crystal & case & theory & remark & result \\
\hline
Si(100)-(2×1), with one H on each dimer atom & reaction Si-H* + SiH2(NEt2)2 → Si-SiH2(NEt2)* + HNEt2 (ligand exchange on a hydrogen-ended surface), 1.18 nm² cell & HSE06-D3(BJ)//r²SCAN+rVV10 & not checked against measurements; the by-product is still bonded & reaction energy from separated reactants to adsorbed products, before desorption -0.14 eV; desorption energy of the volatile product 0.02 eV \\
amorphous SiO2 with 4.1 OH per nm² & reaction O-H* + MoCp2H2 → O-MoH(C5H5)2* + H2 (MoCp2H2 = bis(cyclopentadienyl)dihydridomolybdenum), 1.45 nm² cell & r²SCAN+rVV10 & not checked against measurements; one patch of a glass that a learned potential made; the reference surface relaxed to a lower form; the slab has a lower form; the surface rearranged as it relaxed & reaction energy from the separated reactants to the adsorbed products -0.94 eV; reaction energy to the fully separated products, referenced to the separated reactants -0.87 eV; ΔE$_{des}$ (gaseous product) 0.06 eV \\
elementary step CH₃C(CH)N* + * → CH₃C(C)N* + H* on Mo(321) & - & r²SCAN+rVV10//rev-vdW-DF2 & not checked against measurements & reaction energy relative to isolated adsorbed species, without coadsorbate interactions -0.37 eV \\
amorphous InGaZnO4 with 6.9 OH per nm² & reaction MoO2Cl2 → MoO2Cl* + Cl*, 1.16 nm² cell & rev-vdW-DF2//r²SCAN+rVV10 & not checked against measurements; one patch of a glass that a learned potential made; the slab has a lower form & reaction energy from the separated reactants to the adsorbed products -1.93 eV \\
the reaction CH2C(CH2)CH2O* → tmm* + O* on Ru(0001) & tmm: trimethylenemethane & optB88-vdW//rev-vdW-DF2 & not checked against measurements & reaction energy relative to isolated adsorbed species, without coadsorbate interactions -1.32 eV \\
splitting of chemisorbed (CH$_3$)$_3$CNH into adsorbed (CH$_3$)$_3$CN and a hydrogen adatom on Si-terminated WSi$_2$(112) with the tetragonal structure & - & optB88-vdW//rev-vdW-DF2 & not checked against measurements & reaction energy relative to isolated adsorbed species, without coadsorbate interactions -0.16 eV \\
splitting of chemisorbed SiBrI into adsorbed SiBr and an iodine adatom on Si-terminated MoSi$_2$(112) with the tetragonal structure & - & r²SCAN+rVV10//rev-vdW-DF2 & not checked against measurements; the surface itself rearranges & reaction energy relative to isolated adsorbed species, without coadsorbate interactions -0.35 eV \\
the reaction acac* + CH3CH2OH* → Hacac* + CH3CH2O* on Co(0001) & Hacac: acetylacetone (enol), acac: acetylacetonate & rev-vdW-DF2 & not checked against measurements & reaction energy relative to isolated adsorbed species, without coadsorbate interactions -0.16 eV \\
CCCCC* dissociation into CCCC* and C* on the Al-terminated Al$_3$Ta(110) surface & - & rev-vdW-DF2 & not checked against measurements & reaction energy relative to isolated adsorbed species, without coadsorbate interactions 0.72 eV \\
amorphous RuO$_2$ film on Ru(0001) bearing 3.8 OH/nm² (model of the native oxide on Ru) & reaction pyridine → C5H4N* + H* (by C-H scission), 1.57 nm² periodic slab model & r²SCAN+rVV10 & not checked against measurements; one patch of a glass that a learned potential made & reaction energy from the separated reactants to the adsorbed products -0.55 eV \\
the reaction Ru(acac)2(CO)2* → Ru(acac)2(CO)* + CO* on Ru/Si-terminated CsCl-type RuSi(110) & acac: acetylacetonate & r²SCAN+rVV10//rev-vdW-DF2 & this method puts whole depositions too far uphill & reaction energy relative to isolated adsorbed species, without coadsorbate interactions -1.53 eV \\
the reaction cyclo[C(CHCH3)CHCHCHCH]* + O* → cyclo[C(CHCH2)CHCHCHCH]* + OH* on Ir(111) & - & RPBE//rev-vdW-DF2 & not checked against measurements & reaction energy relative to isolated adsorbed species, without coadsorbate interactions 0.29 eV \\